First-principles data

[HISS] missing O atom near the interface of amorphous Al2O3 with amorphous InGaZnO4, at a depth of 1.4 Å in amorphous Al2O3 from interface 2, 3-fold coordinated by Al (remark: one site in one model; a metastable level in HSE06; the same calculation in HSE06 missed its lab check): Et − Ev (+1/0), a-InGaZnO4 = 3.30 eV
[HISS] O vacancy with added 2 H near the interface of amorphous SiO2 on amorphous InGaZnO4 (model 2), in the amorphous SiO2, 1.8 Å away from interface 2 (remark: one site in one model; one charge is only metastable; the same calculation in HSE06 missed its lab check): Et − Ev (+2/+1), a-InGaZnO4 = 4.98 eV
[DFT-r2SCAN] missing O atom near the interface of amorphous HfO2 with amorphous InGaZnO4, in the amorphous HfO2, 1.1 Å away from interface 1 (remark: one site in one model; one charge is only metastable; a nearby site is lower; a lower state of another sort isn't counted; a lower structure may be missing; the same calculation in HSE06 missed its lab check): Et − Ev (+2/+1), a-InGaZnO4 = 2.62 eV